## the aqueous oxidation of the Si-C bond of Si(OH)2F-CH3 (a cluster model of a low-k organosilicate) by H2SO5, 3 further explicit waters, etchant at 1 mol/L, its parts already together, multistep oxidation
ωB97M-V/SMD//B3LYP-D4 results
remark: this method missed its lab check; probably too high, as this functional overestimates saddles with a long O-O bond
second-TS electronic energy referenced to the separated reactants, C-O forms, Si-C breaks, O-O breaks and H transfer: 91.2 kJ mol⁻¹